Calculated properties

According to GFN1-xTB (tight binding), 2H-silicon carbide has an elastic constant C44 of 107.4 GPa, a Poisson's ratio (Hill average) of 0.231, a Vickers hardness (empirical estimate) of 20.07 GPa, a longitudinal speed of sound in a polycrystal of 11.37 km/s, a transverse speed of sound in a polycrystal of 6.721 km/s and an elastic Debye temperature of 987.4 K. Measurements on SiC (3C, F-43m) find a Debye temperature of 1200 K (quoted as acoustic-phonon Debye temperature, approximate). Measurements on SiC (phase not stated) find a Poisson's ratio of 0.17 (ceramic grade SiC-1), a Knoop hardness of 2480 kgf/mm² (100 g load), a longitudinal speed of sound of 11.7 km/s (ceramic, armour-grade tile, density 3.155 g/cm3, ultrasonic) and a transverse speed of sound of 7.8 km/s (ceramic, armour-grade tile, density 3.154 g/cm3, ultrasonic).